Relaxed structures from a DFT study of In on Ga's site at the P core of the 90° Shockley partial in GaP (F-43m)

They can include metastable forms and reference structures, such as a clean host or a free molecule. Learned potentials proposed many of the starting structures, and made any amorphous part.

The defect in the dipole's cell (Ga287InP288, charge -2), relaxed in r2SCAN:
576
Lattice="18.8726 -18.9398 0.0166 21.1277 18.9398 -0.0294 0 0 15.4207" pbc="T T T"
P 19.628 -16.182 0.026
Ga 21.831 -15.381 0.022
P 15.052 -13.032 0.021
P 21.74 -13.017 0.01
Ga 17.286 -12.237 0.017
P 10.553 -9.854 0.022
P 17.272 -9.867 0.01
Ga 19.504 -9.078 0.004
P 19.55 -6.713 0
Ga 8.27 -5.87 0.02
P 8.184 -3.51 0.021
Ga 3.665 -2.751 0.027
P 17.842 -0.412 -0.007
P 36.665 -0.421 0.049
Ga 1.068 0.393 0.039
Ga 26.691 0.373 -0.004
P 27.037 2.736 0
P 34.024 2.708 0.018
Ga 29.33 3.509 0.035
Ga 36.265 3.534 -0.003
Ga 16.007 3.602 -0.01
Ga 22.577 3.559 -0.011
P 16.077 5.943 -0.009
P 22.684 5.922 -0.011
P 29.401 5.895 0.016
Ga 18.282 6.72 -0.014
Ga 24.923 6.711 -0.004
Ga 31.658 6.688 0.01
P 18.301 9.071 -0.008
P 24.958 9.078 -0.005
Ga 13.879 9.819 0.004
Ga 20.511 9.866 -0.009
Ga 27.193 9.874 0.005
P 13.851 12.162 0.026
P 20.474 12.222 -0.003
P 27.17 12.242 -0.003
Ga 16.049 12.952 0.022
Ga 22.685 13.021 -0.006
P 22.583 15.378 -0.002
Ga 18.117 16.16 0.021
P 34.835 -3.647 0.089
P 3.316 -0.397 0.087
Ga 7.598 0.395 0.055
Ga 34.407 0.354 0.211
Ga 13.392 0.586 0.23
Ga 11.168 0.587 1.294
P 11.781 -3.427 1.791
P 27.929 -0.496 1.777
P 10.551 2.832 1.823
P 18.422 -13.014 1.944
P 25.04 -12.976 1.911
Ga 20.639 -12.226 1.938
P 20.615 -9.864 1.93
P 27.224 -9.851 1.9
P 13.923 -9.847 1.939
Ga 16.165 -9.061 1.941
Ga 22.829 -9.067 1.924
Ga 29.448 -9.124 1.906
P 29.44 -6.79 1.901
P 16.207 -6.691 1.94
P 22.869 -6.709 1.917
P 9.456 -6.623 1.943
Ga 18.455 -5.913 1.931
Ga 25.09 -5.932 1.905
Ga 11.718 -5.815 1.876
P 25.202 -3.576 1.891
P 18.583 -3.55 1.934
Ga 27.421 -2.794 1.877
Ga 14.134 -2.7 1.902
Ga 20.832 -2.749 1.919
P 21.116 -0.393 1.927
Ga 16.84 0.389 1.945
Ga 23.363 0.411 1.905
Ga 37.786 0.404 1.931
P 4.066 2.767 1.932
P 17.043 2.753 1.917
P 23.679 2.766 1.919
P 30.594 2.763 1.936
Ga 25.957 3.548 1.929
Ga 32.892 3.511 1.948
Ga 6.236 3.615 1.894
Ga 19.256 3.553 1.918
Ga 12.715 3.671 1.891
P 19.362 5.914 1.915
P 26.043 5.919 1.927
P 32.821 5.896 1.932
P 12.763 5.998 1.911
Ga 8.368 6.749 1.865
Ga 14.98 6.714 1.916
Ga 21.581 6.716 1.917
P 14.991 9.054 1.921
P 21.618 9.078 1.92
P 28.334 9.08 1.935
Ga 17.196 9.837 1.924
Ga 23.842 9.88 1.922
P 17.165 12.183 1.936
P 23.819 12.244 1.924
Ga 19.356 13.004 1.925
Ga 26.046 13.055 1.926
P 19.253 15.36 1.931
Ga 21.44 16.169 1.922
P 21.138 18.53 1.929
P 16.307 -16.174 1.956
Ga 18.524 -15.377 1.954
Ga 13.932 -12.228 1.952
Ga 9.441 -9.02 1.955
Ga 31.618 -5.966 1.964
P 31.557 -3.604 2.012
P 4.835 -3.521 1.96
Ga 33.733 -2.792 2.005
Ga 7.066 -2.677 1.988
P 14.641 -0.385 1.974
In 30.655 0.212 2.04
Ga 4.457 0.412 1.996
Ga 28.303 6.688 1.956
P 33.333 -0.469 2.136
P 6.744 -0.322 2.108
P 11.318 -0.346 3.523
Ga 26.779 0.339 3.655
P 23.912 -9.874 3.85
Ga 26.121 -9.107 3.835
P 26.128 -6.77 3.836
P 12.822 -6.628 3.839
Ga 28.348 -6.079 3.833
Ga 21.791 -5.909 3.843
P 28.341 -3.767 3.807
P 21.924 -3.548 3.836
Ga 24.158 -2.753 3.812
Ga 10.764 -2.64 3.772
P 24.498 -0.403 3.785
P 27.117 2.7 3.825
P 13.741 2.764 3.808
P 20.339 2.761 3.846
P 7.277 2.894 3.844
Ga 15.951 3.537 3.837
Ga 22.577 3.567 3.837
Ga 9.475 3.662 3.769
P 16.048 5.897 3.839
P 22.69 5.933 3.842
P 9.466 6.002 3.788
Ga 18.259 6.689 3.842
Ga 24.929 6.731 3.843
Ga 11.673 6.752 3.836
P 18.293 9.044 3.846
P 11.669 9.086 3.835
P 24.976 9.104 3.847
Ga 13.887 9.827 3.839
Ga 20.5 9.856 3.847
Ga 27.217 9.92 3.849
P 13.871 12.168 3.844
P 27.224 12.306 3.848
Ga 22.677 13.017 3.85
P 19.639 -16.174 3.887
Ga 21.844 -15.379 3.881
P 15.086 -13.003 3.879
P 21.742 -13.02 3.867
Ga 17.313 -12.219 3.875
Ga 23.946 -12.227 3.854
P 10.562 -9.852 3.878
P 17.29 -9.854 3.865
Ga 19.518 -9.069 3.859
Ga 12.799 -9.021 3.861
P 19.564 -6.707 3.853
Ga 15.09 -5.873 3.868
Ga 8.343 -5.762 3.876
P 34.868 -3.619 3.881
P 15.189 -3.504 3.874
P 8.366 -3.349 3.883
Ga 3.644 -2.756 3.878
Ga 17.482 -2.743 3.861
P 3.312 -0.398 3.881
P 17.819 -0.394 3.916
P 36.784 -0.401 3.88
Ga 1.081 0.405 3.874
Ga 13.53 0.385 3.884
Ga 20.065 0.403 3.874
Ga 34.566 0.415 3.859
P 34.096 2.761 3.872
Ga 29.455 3.421 3.9
Ga 36.319 3.572 3.862
P 29.442 5.841 3.88
Ga 31.684 6.69 3.861
P 20.468 12.215 3.851
Ga 16.063 12.972 3.857
P 22.568 15.375 3.852
Ga 18.156 16.172 3.857
Ga 30.465 -2.926 4.024
Ga 7.73 0.588 4.107
P 29.963 -0.647 4.604
Ga 9.949 0.581 5.167
P 27.893 -0.594 5.502
Ga 27.381 -2.894 5.723
P 33.58 -0.436 5.747
Ga 23.438 0.41 5.719
P 10.519 2.829 5.679
P 23.693 2.768 5.749
Ga 25.966 3.538 5.721
Ga 12.722 3.58 5.742
Ga 8.37 6.738 5.733
P 16.311 -16.173 5.834
Ga 18.529 -15.38 5.825
P 18.424 -13.015 5.808
P 25.036 -12.977 5.797
Ga 13.952 -12.214 5.806
Ga 20.641 -12.229 5.799
P 20.613 -9.866 5.79
P 27.225 -9.857 5.764
P 13.933 -9.837 5.787
Ga 16.175 -9.059 5.792
Ga 22.827 -9.071 5.777
Ga 29.442 -9.11 5.783
Ga 9.441 -9.019 5.8
P 29.448 -6.776 5.78
P 16.219 -6.693 5.782
P 22.861 -6.715 5.774
P 9.454 -6.624 5.802
Ga 31.667 -6.055 5.807
Ga 18.466 -5.913 5.781
Ga 25.08 -5.948 5.764
Ga 11.714 -5.815 5.786
P 31.661 -3.727 5.84
P 18.602 -3.553 5.774
P 25.163 -3.594 5.757
P 4.809 -3.543 5.798
P 11.767 -3.424 5.782
Ga 33.786 -2.811 5.792
Ga 7.026 -2.69 5.793
Ga 14.091 -2.679 5.824
Ga 20.854 -2.75 5.764
P 21.189 -0.399 5.763
Ga 4.293 0.402 5.845
Ga 16.679 0.398 5.833
Ga 37.822 0.408 5.819
P 4.054 2.771 5.802
P 17.019 2.751 5.772
Ga 19.244 3.545 5.767
Ga 32.945 3.547 5.811
Ga 6.235 3.614 5.796
P 12.751 5.936 5.751
P 19.355 5.909 5.771
P 26.048 5.915 5.756
P 32.847 5.92 5.789
Ga 14.964 6.693 5.762
Ga 21.575 6.712 5.766
Ga 28.3 6.707 5.768
P 14.984 9.04 5.761
P 21.613 9.074 5.772
P 28.33 9.093 5.772
Ga 17.192 9.828 5.77
Ga 23.837 9.873 5.771
P 17.169 12.176 5.771
P 23.809 12.235 5.776
Ga 19.36 13.005 5.779
Ga 26.033 13.04 5.77
P 19.262 15.363 5.784
Ga 21.451 16.175 5.788
P 21.187 18.541 5.8
P 6.484 -0.376 5.867
P 14.386 -0.327 5.943
P 30.715 2.683 5.855
Ga 31.402 0.377 6.092
P 9.797 -0.37 7.376
Ga 10.409 -2.663 7.622
P 24.551 -0.4 7.613
Ga 26.853 0.39 7.56
P 27.103 2.745 7.633
Ga 9.491 3.631 7.625
Ga 21.832 -15.379 7.747
P 15.069 -13.021 7.743
P 21.742 -13.015 7.731
Ga 17.299 -12.229 7.738
Ga 23.939 -12.187 7.714
P 17.279 -9.86 7.726
P 10.559 -9.847 7.731
P 23.923 -9.837 7.708
Ga 12.805 -9.053 7.719
Ga 19.511 -9.072 7.719
Ga 26.14 -9.065 7.691
P 12.849 -6.672 7.693
P 19.557 -6.707 7.714
P 26.17 -6.712 7.694
Ga 28.391 -5.958 7.703
Ga 8.268 -5.868 7.731
Ga 15.11 -5.902 7.713
Ga 21.788 -5.91 7.705
P 34.876 -3.655 7.7
P 28.458 -3.598 7.687
P 8.182 -3.508 7.733
P 15.241 -3.541 7.705
P 21.92 -3.546 7.699
Ga 17.514 -2.758 7.704
Ga 3.665 -2.75 7.744
Ga 24.157 -2.748 7.684
P 17.853 -0.409 7.7
Ga 20.092 0.399 7.677
Ga 34.579 0.383 7.671
P 7.33 2.78 7.701
P 20.339 2.758 7.69
P 13.812 2.885 7.695
Ga 29.406 3.509 7.686
Ga 36.301 3.549 7.747
Ga 16.004 3.603 7.697
Ga 22.58 3.559 7.674
P 16.076 5.943 7.692
P 22.683 5.922 7.69
P 29.421 5.895 7.69
P 9.46 5.973 7.656
Ga 11.671 6.718 7.679
Ga 18.279 6.721 7.698
Ga 24.923 6.709 7.683
Ga 31.672 6.698 7.705
P 11.67 9.057 7.686
P 18.3 9.072 7.703
P 24.956 9.077 7.696
Ga 13.892 9.787 7.697
Ga 20.51 9.868 7.701
Ga 27.19 9.88 7.699
P 13.883 12.119 7.711
P 20.474 12.224 7.708
P 27.167 12.248 7.702
Ga 16.07 12.94 7.697
Ga 22.685 13.023 7.708
P 22.582 15.38 7.716
Ga 18.157 16.151 7.717
P 19.628 -16.18 7.764
Ga 30.691 -2.932 7.803
P 3.318 -0.396 7.814
P 36.781 -0.423 7.751
Ga 1.072 0.397 7.796
Ga 7.594 0.396 7.77
P 34.07 2.723 7.753
Ga 13.389 0.586 7.942
P 31.319 -0.657 8.215
Ga 11.167 0.585 9.005
P 33.277 -0.632 9.339
P 11.782 -3.427 9.502
P 10.551 2.829 9.534
P 25.039 -12.977 9.626
P 20.611 -9.87 9.645
P 27.219 -9.852 9.616
Ga 22.827 -9.064 9.638
Ga 29.437 -9.124 9.628
P 29.435 -6.788 9.629
P 22.873 -6.705 9.631
Ga 18.45 -5.92 9.643
Ga 25.093 -5.917 9.621
Ga 11.717 -5.814 9.588
P 18.586 -3.553 9.643
P 25.205 -3.555 9.614
Ga 33.793 -2.936 9.635
Ga 27.429 -2.786 9.613
Ga 14.135 -2.699 9.612
Ga 20.838 -2.749 9.625
P 21.158 -0.395 9.609
P 27.712 -0.425 9.561
Ga 23.427 0.406 9.56
P 17.046 2.757 9.624
P 23.685 2.764 9.595
Ga 32.766 3.43 9.649
Ga 25.955 3.539 9.58
Ga 6.237 3.615 9.61
Ga 19.261 3.553 9.624
Ga 12.715 3.667 9.601
P 32.77 5.839 9.633
P 19.362 5.916 9.626
P 26.044 5.913 9.605
P 12.765 5.992 9.621
Ga 8.365 6.748 9.581
Ga 14.987 6.698 9.623
Ga 21.584 6.714 9.623
Ga 28.294 6.71 9.62
P 15 9.032 9.623
P 21.616 9.077 9.63
P 28.328 9.094 9.625
Ga 17.194 9.844 9.633
Ga 23.842 9.874 9.629
P 17.16 12.194 9.642
P 23.816 12.239 9.637
Ga 19.355 13.004 9.637
Ga 26.042 13.051 9.637
Ga 21.432 16.168 9.643
P 16.28 -16.229 9.702
Ga 18.496 -15.399 9.693
P 18.405 -13.035 9.667
Ga 13.894 -12.278 9.668
Ga 20.626 -12.235 9.657
P 13.906 -9.882 9.655
Ga 16.15 -9.083 9.655
Ga 9.44 -9.021 9.662
P 16.202 -6.705 9.653
P 9.456 -6.624 9.653
Ga 31.658 -6.118 9.671
P 31.657 -3.806 9.712
P 4.831 -3.525 9.676
Ga 7.062 -2.679 9.702
P 14.646 -0.384 9.682
Ga 4.454 0.408 9.722
Ga 16.846 0.392 9.651
Ga 29.897 0.394 9.703
P 30.42 2.712 9.654
P 4.069 2.765 9.652
P 19.248 15.352 9.65
P 21.098 18.521 9.667
P 6.742 -0.324 9.824
Ga 37.7 0.331 9.777
P 11.323 -0.347 11.233
Ga 26.135 -9.07 11.547
P 26.161 -6.717 11.549
P 12.818 -6.639 11.548
P 21.913 -3.556 11.549
P 28.443 -3.612 11.545
Ga 24.144 -2.752 11.54
Ga 10.764 -2.64 11.482
P 24.427 -0.395 11.519
Ga 26.655 0.417 11.498
P 13.746 2.763 11.517
P 20.349 2.757 11.548
P 27.02 2.762 11.538
Ga 15.956 3.539 11.549
Ga 22.591 3.556 11.538
Ga 9.477 3.657 11.479
P 22.696 5.923 11.546
P 9.466 5.994 11.498
Ga 11.672 6.739 11.545
Ga 24.937 6.716 11.545
P 11.671 9.07 11.543
P 19.638 -16.189 11.606
Ga 21.841 -15.38 11.596
P 14.993 -13.134 11.593
P 21.742 -13.019 11.58
Ga 17.241 -12.293 11.588
Ga 23.948 -12.215 11.566
P 10.553 -9.866 11.587
P 17.254 -9.909 11.577
P 23.923 -9.856 11.561
Ga 19.489 -9.1 11.571
Ga 12.789 -9.036 11.571
P 19.549 -6.73 11.564
Ga 28.38 -5.968 11.552
Ga 15.085 -5.881 11.577
Ga 21.778 -5.918 11.556
Ga 8.342 -5.765 11.586
P 34.873 -3.607 11.605
P 15.188 -3.508 11.582
P 8.367 -3.353 11.593
Ga 30.648 -2.861 11.593
Ga 3.634 -2.762 11.595
Ga 17.482 -2.745 11.568
P 30.814 -0.487 11.585
P 36.464 -0.458 11.597
P 3.294 -0.405 11.601
P 17.834 -0.396 11.615
Ga 33.065 0.296 11.62
Ga 1.049 0.382 11.606
Ga 13.536 0.385 11.592
Ga 20.089 0.399 11.565
P 33.822 2.583 11.595
P 7.281 2.889 11.555
Ga 36.179 3.391 11.582
Ga 29.307 3.543 11.578
P 16.05 5.898 11.555
P 29.389 5.914 11.566
Ga 18.26 6.694 11.555
Ga 31.655 6.672 11.568
P 18.287 9.053 11.561
P 24.978 9.092 11.552
Ga 13.903 9.766 11.555
Ga 20.498 9.856 11.56
Ga 27.216 9.913 11.557
P 13.898 12.085 11.562
P 20.459 12.214 11.569
P 27.223 12.3 11.558
Ga 16.054 12.978 11.571
Ga 22.671 13.012 11.564
P 22.556 15.368 11.572
Ga 18.168 16.218 11.577
Ga 7.736 0.583 11.818
Ga 9.955 0.58 12.877
P 27.64 -0.422 13.445
Ga 37.659 0.324 13.449
P 10.524 2.827 13.39
Ga 8.367 6.733 13.438
P 16.265 -16.232 13.529
Ga 18.487 -15.407 13.517
P 18.4 -13.04 13.512
P 25.035 -12.98 13.504
Ga 13.885 -12.285 13.511
Ga 20.622 -12.239 13.503
P 13.902 -9.889 13.493
P 20.606 -9.874 13.497
P 27.217 -9.864 13.47
Ga 16.147 -9.092 13.499
Ga 22.823 -9.067 13.484
Ga 29.431 -9.125 13.48
Ga 9.438 -9.024 13.511
P 29.432 -6.795 13.475
P 16.205 -6.718 13.49
P 22.865 -6.707 13.483
P 9.454 -6.628 13.512
Ga 31.655 -6.125 13.485
Ga 18.451 -5.928 13.489
Ga 25.084 -5.918 13.474
Ga 11.713 -5.817 13.493
P 31.648 -3.822 13.473
P 4.811 -3.551 13.508
P 18.589 -3.565 13.482
P 25.188 -3.559 13.47
P 11.768 -3.425 13.491
Ga 20.839 -2.759 13.478
Ga 27.408 -2.783 13.462
Ga 7.027 -2.694 13.502
Ga 14.092 -2.679 13.531
P 21.158 -0.405 13.484
Ga 4.299 0.398 13.548
Ga 16.689 0.398 13.537
Ga 23.393 0.412 13.469
Ga 29.837 0.373 13.451
P 30.392 2.696 13.515
P 4.061 2.766 13.507
P 17.026 2.751 13.483
P 23.671 2.768 13.478
Ga 32.737 3.421 13.529
Ga 19.253 3.541 13.475
Ga 6.238 3.612 13.502
Ga 12.726 3.577 13.452
Ga 25.934 3.554 13.488
P 32.76 5.833 13.507
P 12.754 5.931 13.461
P 19.36 5.906 13.479
P 26.036 5.924 13.485
Ga 14.967 6.69 13.485
Ga 21.583 6.704 13.477
Ga 28.285 6.717 13.503
P 14.984 9.035 13.499
P 21.616 9.068 13.483
P 28.325 9.098 13.492
Ga 17.185 9.841 13.488
Ga 23.841 9.863 13.482
P 17.149 12.194 13.501
P 23.81 12.226 13.485
Ga 19.346 13.009 13.499
Ga 26.034 13.031 13.482
P 19.235 15.36 13.51
Ga 21.425 16.175 13.504
P 21.097 18.53 13.51
Ga 33.766 -2.926 13.568
P 6.489 -0.38 13.574
P 14.393 -0.327 13.65
P 33.179 -0.641 13.908
P 31.191 -0.679 14.987
P 9.801 -0.371 15.084
Ga 10.411 -2.664 15.33
Ga 9.493 3.632 15.333
Ga 23.936 -12.191 15.419
P 23.917 -9.842 15.413
Ga 12.8 -9.059 15.422
Ga 26.133 -9.074 15.396
P 12.846 -6.677 15.399
P 26.157 -6.726 15.396
Ga 28.374 -5.983 15.395
Ga 15.107 -5.906 15.419
Ga 21.78 -5.915 15.413
P 21.905 -3.554 15.41
P 28.432 -3.64 15.374
P 15.237 -3.544 15.413
Ga 30.642 -2.944 15.359
Ga 17.508 -2.761 15.414
Ga 24.136 -2.751 15.401
P 24.433 -0.397 15.408
Ga 20.075 0.399 15.4
P 7.332 2.78 15.409
P 20.336 2.756 15.408
P 13.814 2.885 15.407
P 9.461 5.973 15.362
Ga 11.673 6.717 15.385
P 11.668 9.055 15.386
